Simulation summary

triclinic Hf7O8N4 (P1, triclinic) | r2SCAN+rVV10 | density: 10.57 g/cm^3 | signed distance to the hull of all other phases (positive above): 22 meV per atom | cohesion energy: 7.81 eV per atom